Within PBE0-D3(BJ), the gas-phase reaction SiMe3(tBu) → SiHMe3 + Me2C=CH2 is found to have a size of the imaginary frequency along the reaction coordinate at the transition state of 682 cm-1, an internuclear distance of the partially broken C-H bond in the activated complex of 1.709 Å, an internuclear distance of the partially broken Si-C bond in the activated complex of 2.355 Å and a d_TS(Si-H), forming bond of 1.635 Å. CO adsorbed on fluorinated rutile TiO2(110), with 5.2 terminal F and 5.2 bridging F per nm² (coverage 0.87 per nm², intact) was studied in r2SCAN+rVV10 (remark: the surface is metastable, as it has a lower form), where its minimum non-bonding separation of adsorbate C from surface F equals 2.99 Å and its largest Δr(C–O) upon adsorption equals -0.001 Å. Within CCSD(T)//ωB97X-D3(BJ), gaseous HfCl3(NMe2) (name: trichloro(dimethylamido)hafnium) (remark: not checked against measurements) is found to have an IP_vert of 9.28 eV, an adiabatic ionisation potential (AIP) of 8.66 eV, an AEA of 0.57 eV and a vertical electron detachment energy of the anion of 1.57 eV. Within r2SCAN+rVV10, an m-HfO2 (100) slab in vacuum (P21/c, 6 cation layers) (p(2×1) cell, clean slab) (remark: not checked against measurements) is found to have an average bond length d_avg in cation layer 1 from the surface (mean of both sides of the slab) of 2.074 Å, an average bond length d_avg in cation layer 2 from the surface (mean of both sides of the slab) of 2.121 Å and an average bond length d_avg in cation layer 3 from the surface (mean of both sides of the slab) of 2.125 Å. Within r2SCAN, oxygen vacancy near the interface of germanium (001) with Al2O3 (1.4 Å into the amorphous Al2O3 from interface 1, the upper (001) face of Ge against Al2O3, at a site bonded to 1 Al + 1 Ge, Fermi level at the VBM of Ge, against O2 molecules) (remark: one site in one model; includes a wider rearrangement of the stack; not converged with the cell's size; a lower structure may be missing; not checked against measurements) is found to have a ΔH_f (q = +2) of 2.87 eV. Cd on Mo's site in Mo [Im-3m] was studied in r2SCAN (remark: the same calculation in PBEsol missed its lab check), where its triply degenerate eigenvalue of the elastic dipole tensor (> 0 for dilatation of the crystal) equals 5.1 eV. Within r2SCAN with HSE06 band edges, a Mn_i center in α-aluminum(III) oxide [R-3c] (remark: a lower state may be missing; such peaks were too low in GaN) is found to have a photoluminescence peak energy for radiative recombination of a valence-band hole with the defect in charge state +1 of 3.61 eV. A La_Zr center in baddeleyite (zirconium(IV) oxide) (charge 0, spin 1/2, about C1 symmetry, nucleus: La with 7 O at 2.25 to 2.44 Å, part of the defect, 2.37 Å from the atom with the most spin) was studied in HSE06 (remark: a lower, rearranged state exists; the isotropic part lacks core polarization), where its ¹³⁹La isotropic hyperfine coupling constant equals 123 MHz and its anisotropic HF constant b of ¹³⁹La (defined by A∥ = a + 2b) equals 38.9 MHz.